DFT results

amorphous Ga-Zn oxide (Ga:Zn = 1:1), Zn atom (bonded to 4 O; 3.15 Å from the defect) at an O vacancy holding one H (charge +1; as H on metal; the missing O was bonded to 2 Ga and 2 Zn; nearest metals Ga at 1.8 Å, Ga at 2.1 Å, Zn at 2.4 Å, Zn at 2.4 Å and Zn at 3.5 Å) by HSE06 on r2SCAN geometries (remark: such values missed their lab check; a learned potential made the glass) => ⁶⁷Zn quadrupolar coupling constant C_Q 22.5 MHz
amorphous Ga-Zn oxide (Ga:Zn = 1:2), Zn atom (bonded to 4 O; 2.89 Å from the defect) at interstitial H (charge +1; as a hydroxyl; nearest metals Zn at 2.5 Å, Ga at 2.5 Å, Zn at 2.6 Å, Zn at 2.9 Å and Zn at 3.1 Å) by LAK on r2SCAN geometries (remark: such values missed their lab check; a learned potential made the glass; the sign means little, as η is near 1) => ⁶⁷Zn quadrupolar coupling constant C_Q -22.7 MHz
amorphous In-Zn-O with In:Zn = 1:2, Zn atom (neighbours O at 1.99, 2.00 and 2.01 Å; H at 1.61 Å; nearest metal Zn at 3.05 Å; 1.61 Å from the defect) at interstitial H (charge -1; as H on metal; nearest metals Zn at 1.6 Å, Zn at 1.8 Å, Zn at 2.5 Å, In at 2.9 Å and Zn at 3.3 Å) by HSE06 on r2SCAN geometries (remark: such values missed their lab check; a learned potential made the glass; usually not the lowest form at this charge; the sign means little, as η is near 1) => ⁶⁷Zn quadrupolar coupling constant C_Q 10.4 MHz, quadrupole asymmetry parameter η 0.96
amorphous Ga-Zn oxide (Ga:Zn = 1:5), Zn atom (bonded to 3 O at 1.92 to 1.93 Å), defect-free, quenched sample 5 by LAK on r2SCAN geometries (remark: such values missed their lab check; a learned potential made the glass) => ⁶⁷Zn quadrupolar coupling constant C_Q 46.6 MHz
In-Ga-Zn oxide (amorphous, 1:1:2 metal atomic ratio), Zn atom (bonded to 4 O and 1 H; to 3 O without the defect; 1.78 Å from the defect) at an O vacancy with one H 2.1 Å away (charge -1; as H on metal; the missing O was bonded to 2 Ga and 1 Zn; the metals nearest to the vacant site are Ga at 1.4 Å, Ga at 1.4 Å, Zn at 2.1 Å, In at 3.1 Å and Zn at 3.1 Å) by HSE06 on r2SCAN geometries (remark: such values missed their lab check; a learned potential made the glass; metals trap two of the electrons, and in HSE06 such forms are almost never as stable as charge +1; the sign means little, as η is near 1) => ⁶⁷Zn quadrupolar coupling constant C_Q -23.8 MHz
amorphous In-Zn-O with In:Zn = 1:5, Zn atom (bonded to 4 O; 3.79 Å from the defect) at interstitial H (charge -1; as H on metal; nearest metals Zn at 1.7 Å, Zn at 1.7 Å, Zn at 1.7 Å, Zn at 3.3 Å and Zn at 3.4 Å) by LAK on r2SCAN geometries (remark: such values missed their lab check; a learned potential made the glass; usually not the lowest form at this charge) => ⁶⁷Zn quadrupolar coupling constant C_Q 22.4 MHz
amorphous In-Ga-Zn oxide (In:Ga:Zn = 2:1:3), Zn atom (bonded to 4 O; 3.60 Å from the defect) at an O vacancy (charge +2; the missing O was bonded to 1 Ga and 3 Zn; nearest metals Zn at 2.2 Å, Ga at 2.2 Å, Zn at 2.2 Å, Zn at 2.6 Å and Ga at 3.2 Å) by LAK on r2SCAN geometries (remark: such values missed their lab check; a learned potential made the glass; includes a lasting rearrangement of the glass) => ⁶⁷Zn quadrupolar coupling constant C_Q 17.3 MHz
amorphous In-Zn-O with In:Zn = 5:1, Zn atom (neighbours O at 1.95, 1.97, 2.01 and 2.02 Å; nearest metal Zn at 3.01 Å; 2.14 Å from the defect) at an O vacancy (charge +2; the missing O was bonded to 1 In and 2 Zn; nearest metals Zn at 2.0 Å, Zn at 2.1 Å, In at 2.3 Å, Zn at 3.2 Å and In at 3.6 Å) by DFT-r2SCAN (remark: such values missed their lab check; a learned potential made the glass) => ⁶⁷Zn quadrupolar coupling constant C_Q 33.4 MHz, quadrupole asymmetry parameter η 0.45
amorphous Ga-Zn-O with Ga:Zn = 2:1, Zn atom (bonded to 4 O and 1 H; to 4 O without the defect; 2.16 Å from the defect) at interstitial H (charge -1; as H on metal; nearest metals Ga at 1.5 Å, Zn at 2.2 Å, Ga at 2.7 Å, Ga at 3.2 Å and Zn at 3.7 Å) by DFT-r2SCAN (remark: such values missed their lab check; a learned potential made the glass; usually not the lowest form at this charge) => ⁶⁷Zn quadrupolar coupling constant C_Q -18.1 MHz, quadrupole asymmetry parameter η 0.89
amorphous Ga-Zn-O with Ga:Zn = 5:1, Zn atom (bonded to 5 O at 1.96 to 2.48 Å), defect-free, quenched sample 6 by r2SCAN with semicore states (remark: such values missed their lab check; a learned potential made the glass) => ⁶⁷Zn quadrupolar coupling constant C_Q 19.9 MHz
In-Ga-Zn oxide (amorphous, 1:3:6 metal atomic ratio), Zn atom (bonded to 4 O; 3.10 Å from the defect) at interstitial H (charge -1; as H on metal; nearest metals Zn at 1.7 Å, Zn at 1.7 Å, Ga at 2.9 Å, Zn at 3.1 Å and Ga at 3.4 Å) by LAK on r2SCAN geometries (remark: such values missed their lab check; a learned potential made the glass; usually not the lowest form at this charge; the sign means little, as η is near 1) => ⁶⁷Zn quadrupolar coupling constant C_Q 14.6 MHz
In-Ga-Zn oxide (amorphous, 1:1:4 metal atomic ratio), Zn atom (bonded to 4 O; 2.43 Å from the defect) at interstitial H (charge +1; as a hydroxyl; nearest metals Zn at 2.4 Å, In at 2.5 Å, Zn at 2.5 Å, In at 2.6 Å and Zn at 2.7 Å) by HSE06 on r2SCAN geometries (remark: such values missed their lab check; a learned potential made the glass; includes a lasting rearrangement of the glass) => ⁶⁷Zn quadrupolar coupling constant C_Q 22.8 MHz
In-Ga-Zn oxide (amorphous, 5:1:6 metal atomic ratio), Zn atom (bonded to 5 O at 1.97 to 2.20 Å), defect-free, quenched sample 5 by r2SCAN with semicore states (remark: such values missed their lab check; a learned potential made the glass) => ⁶⁷Zn quadrupolar coupling constant C_Q -7.3 MHz
In-Ga-Zn oxide (amorphous, 2:3:1 metal atomic ratio), Zn atom (bonded to 4 O at 1.89 to 2.30 Å), defect-free, quenched sample 5 by r2SCAN with semicore states (remark: such values missed their lab check; a learned potential made the glass) => ⁶⁷Zn quadrupolar coupling constant C_Q 32.8 MHz
amorphous In-Zn-O with In:Zn = 1:3, Zn atom (bonded to 4 O; 2.41 Å from the defect) at an O vacancy (charge +2; the missing O was bonded to 2 In and 2 Zn; nearest metals Zn at 2.3 Å, Zn at 2.4 Å, In at 2.5 Å, In at 2.6 Å and Zn at 2.9 Å) by HSE06 on r2SCAN geometries (remark: such values missed their lab check; a learned potential made the glass) => ⁶⁷Zn quadrupolar coupling constant C_Q 36.9 MHz